| compound | space group | system | method | remark | computed band-gap energy [eV] | experiment |
|---|---|---|---|---|---|---|
| tetragonal MgLaRhGe$_2$ | I$\bar{4}$m2 | (100)-oriented surface, 12.5 Å film | HSE | - | 0.00 | - |
| Pd4P | I41/a | (110) surface, 3.6 Å film | r²SCAN | - | 0.00 | - |
| Mg2Sc2Zr | - | (001) film, about 11 Å thick (on the ordered crystal's own axes), with Li for the outermost Mg | HSE | - | 0.00 | - |
| tetragonal GeTe$_2$ | I$\bar{4}$2d | (110)-oriented surface, 8.3 Å film | GW (G0W0@r2SCAN) | doubtful | 0.67 | GeTe2 (amorphous): optical gap 0.85 eV (film, as-deposited, 100 nm thick, Tauc plot) |
| TiFePt2 | I4/mmm | (100) surface, 5.8 Å film | GGA-PBEsol | doubtful | 0.00 | - |
| AgZnVO$_4$ | - | (100)-oriented slab, about 8 Å thick, with Se for the outermost O | HSE | - | 2.44 | - |
| orthorhombic Zn$_2$CdHgAs$_8$ | C222 | - | sX-LDA | doubtful | 0.48 | - |
| tetragonal In$_2$SbBi | I$\bar{4}$2d | (110)-oriented surface, 7.0 Å film | r²SCAN | - | 0.34 | - |
| trigonal Ag$_7$Cu$_2$ | P$\bar{3}$m1 | (10$\bar{1}$0)-oriented surface, 9.8 Å film | HISS | - | 0.00 | - |
| Rb2Cd2SSe2 | C2/m | (110) surface, 12.2 Å film | HSE | - | 2.52 | - |
| tetragonal Y$_5$Ag | P4/mmm | - | r2SCAN+SOC | - | 0.00 | - |
| Ba2InO3Cl | P4/nmm | (100) surface, 8.4 Å film | vdW-DF | - | 1.62 | - |
| CaLaPd$_4$Ga$_2$ | - | (11$\bar{2}$0)-oriented slab, about 9 Å thick, with Sr for the outermost Ca | HSE | - | 0.00 | - |
| orthorhombic BeZnSe$_2$ | Pmc2$_1$ | - | DD-r2SCANH | - | 3.95 | - |
| ReO3-type WO$_3$ | - | - | SOGGA | - | 0.55 | WO3 (P21/c): band gap 2.7 eV |
| tetragonal TaCo$_8$ | I4/mmm | (101)-oriented surface, 9.6 Å film | HSE | - | 0.00 | - |
| orthorhombic Ta$_{11}$W | Cmmm | - | HSE | - | 0.00 | - |
| monoclinic Y$_4$Si$_3$Ge$_3$ | Cm | - | GGA-PBEsol | - | 0.00 | - |
| Mg4ZnIn5 | P4/mmm | - | r²SCAN | - | 0.00 | - |
| rhombohedral InGa$_2$B$_2$Sb$_5$ | R3m | (11$\bar{2}$0)-oriented surface, 8.2 Å film | GGA-PBEsol | - | 0.21 | - |
| rhombohedral HgGaSbTe | R3m | - | HSE | - | 0.15 | - |
| Ru$_4$Ir$_4$Co | - | (100)-oriented slab, about 8 Å thick (on the ordered crystal's own axes), with Pt for the outermost Ir | GGA-PBEsol | - | 0.00 | - |
| rhombohedral HfV$_3$C$_4$ | R$\bar{3}$m | (11$\bar{2}$0)-oriented surface, 6.0 Å film | GGA-PBEsol | - | 0.00 | - |
| monoclinic Ni$_3$In$_4$ | C2/m | (110)-oriented surface, 11.6 Å film | HISS | - | 0.00 | - |